DFT results

Compound & Case & Theory & Remark & in-plane surface stress τ in the direction of the 6.08 Å cell vector (positive in tension) [N/m] & Surface stress τ transverse to the 6.08 Å unit-cell edge (τ > 0 tensile) [N/m] & Surface shear stress magnitude along the 6.08 Å cell vector [N/m] \\
\hline
a free-standing (001) film of 6 cation layers cut from β (C2/m) Ga2O3 & indexed on a 12.2 × 3.0 × 5.8 Å cell, 2×1 cell, with 5 H2O taken up on each face per 37 Å² cell & r2SCAN+rVV10 & not checked against measurements & -0.65 & -0.02 & 0.27 \\